Q: What does r²SCAN give for Ca5N2S2 (C2/m)?
A: The average Bader charge of Ca is 1.44 e, the average Bader charge of N is -2.06 e and the average Bader charge of S is -1.54 e.

Q: What does r²SCAN give for Mg13Ag2 (P-1)?
A: The average Bader charge of Mg is 0.48 e and the average Bader charge of Ag is -3.12 e.

Q: What does r²SCAN give for Rb3Li2AuF9 (P-3m1)?
A: The average Bader charge of Rb is 0.91 e, the average Bader charge of Li is 0.92 e, the average Bader charge of Au is 1.84 e and the average Bader charge of F is -0.71 e.

Task: estimate the r²SCAN result for Fe3Co (P-1).
Answer: average Bader charge of Fe 0.08 e and average Bader charge of Co -0.23 e

Task: estimate the r2SCAN+rVV10 result for Eu3Ge2As4 (P2_1/c).
Answer: average Bader charge of Eu 1.40 e, average Bader charge of Ge 0.32 e and average Bader charge of As -1.20 e

Task: estimate the r²SCAN result for Ce2ThSi6 (P6/mmm).
Answer: average Bader charge of Ce 1.39 e, average Bader charge of Th 1.64 e and average Bader charge of Si -0.74 e

Task: estimate the r²SCAN result for Ti3GeN2 (P6_3/mmc).
Answer: average Bader charge of Ti 1.59 e, average Bader charge of Ge -1.08 e and average Bader charge of N -1.85 e

Q: What does r2SCAN+rVV10 give for Cs2BeCl4 (Pnma)?
A: The average Bader charge of Cs is 0.87 e, the average Bader charge of Be is 1.72 e and the average Bader charge of Cl is -0.87 e.

Task: estimate the r²SCAN result for BaCuAl2 (R3m).
Answer: average Bader charge of Ba 1.12 e, average Bader charge of Cu -1.78 e and average Bader charge of Al 0.33 e

Q: What does r²SCAN give for Sr3In2Ga3 (Cmcm)?
A: The average Bader charge of Sr is 1.31 e, the average Bader charge of In is -0.59 e and the average Bader charge of Ga is -0.92 e.

Q: What does r2SCAN+rVV10 give for C17H10F6N2NiOS2 (P-1)?
A: The average Bader charge of N is -1.20 e, the average Bader charge of H is 0.16 e, the average Bader charge of Ni is 0.81 e, the average Bader charge of C is 0.31 e, the average Bader charge of O is -1.20 e and the average Bader charge of S is -0.01 e.

Q: What does r²SCAN give for Ba2Cu6As5 (I4/mmm)?
A: The average Bader charge of Ba is 1.33 e, the average Bader charge of Cu is 0.21 e and the average Bader charge of As is -0.78 e.

Q: What does r2SCAN+U give for Cu3Co(PO4)4 (Pm)?
A: The average Bader charge of Cu is 1.43 e, the average Bader charge of Co is 1.84 e, the average Bader charge of P is 3.87 e and the average Bader charge of O is -1.35 e.

Q: What does r2SCAN+U give for Li2NpF8 (I4/mmm)?
A: The average Bader charge of Li is 0.94 e, the average Bader charge of Np is 3.21 e and the average Bader charge of F is -0.64 e.

Task: estimate the r²SCAN result for VWMnCo9 (R3m).
Answer: average Bader charge of V 1.05 e, average Bader charge of W 0.63 e, average Bader charge of Mn 0.63 e and average Bader charge of Co -0.26 e

Task: estimate the r2SCAN+rVV10 result for C6H4Ag2N2O5 (P2_1/c).
Answer: average Bader charge of Ag 0.67 e, average Bader charge of C 0.97 e, average Bader charge of O -1.23 e, average Bader charge of N -1.27 e and average Bader charge of H 0.39 e

Task: estimate the r²SCAN result for TiTaMo6 (P4/mmm).
Answer: average Bader charge of Ti 1.17 e, average Bader charge of Ta 0.57 e and average Bader charge of Mo -0.29 e

Task: estimate the r2SCAN+rVV10 result for CsAgPuS3 (Cmcm).
Answer: average Bader charge of Cs 0.81 e, average Bader charge of Ag 0.30 e, average Bader charge of Pu 1.93 e and average Bader charge of S -1.01 e

Task: estimate the r²SCAN result for MgTiRhPt (F-43m).
Answer: average Bader charge of Mg 1.61 e, average Bader charge of Ti 1.57 e, average Bader charge of Rh -1.26 e and average Bader charge of Pt -1.92 e

Task: estimate the r²SCAN result for CaRh2Si2 (I4/mmm).
Answer: average Bader charge of Ca 1.41 e, average Bader charge of Rh -1.04 e and average Bader charge of Si 0.33 e

Task: estimate the r2SCAN+rVV10 result for Sb3As (R-3m).
Answer: average Bader charge of Sb 0.13 e and average Bader charge of As -0.39 e

Task: estimate the r2SCAN+rVV10 result for Sr3Ca2Bi3 (P63/mcm).
Answer: average Bader charge of Sr 1.26 e, average Bader charge of Ca 1.36 e and average Bader charge of Bi -2.06 e

Q: What does r²SCAN give for Y2RhSb (Amm2)?
A: The average Bader charge of Y is 1.64 e, the average Bader charge of Rh is -1.74 e and the average Bader charge of Sb is -1.54 e.

Q: What does r²SCAN give for V3WAl (P-1)?
A: The average Bader charge of V is 0.33 e, the average Bader charge of W is -0.96 e and the average Bader charge of Al is -0.03 e.